Simulation summary

Ni5Pd3 (space group I4/mmm) | PBE | density of states within about 0.2 eV of the Fermi level 1.658 states/eV per atom | spin polarisation near the Fermi level -80.59 % | largest spin moment on one atom 0.855 μB
GeSi3C3Sn (space group R3m), under uniaxial strain of +1% in the [1-100] direction | optB88-vdW | density of states within about 0.2 eV of the Fermi level 0.128 states/eV per atom
Au5Ag (space group P2/m) | r²SCAN | density of states within about 0.2 eV of the Fermi level 0.251 states/eV per atom
Co2Ag3Al (space group P2/m), on the lattice of Co2Ag3Cu | PBEsol | density of states within about 0.2 eV of the Fermi level 0.957 states/eV per atom | spin polarisation near the Fermi level -66.57 % | largest spin moment on one atom 1.458 μB
Hf2Mo2CN (space group Cmmm) | r²SCAN | density of states within about 0.2 eV of the Fermi level 0.566 states/eV per atom
AgInSn (space group Cm), using the CuInSn cell parameters | WC | density of states within about 0.2 eV of the Fermi level 0.328 states/eV per atom | mean Fermi velocity 11.33 10⁵ m/s
tantalum diselenide, isolated sheet | WC | density of states within about 0.2 eV of the Fermi level 0.601 states/eV per atom
PbCr2SiO6 (space group P4mm), on the lattice of PbCr2GeO6 | rev-vdW-DF2 | density of states within about 0.2 eV of the Fermi level 0.380 states/eV per atom | spin polarisation near the Fermi level 99.94 % | largest spin moment on one atom 2.188 μB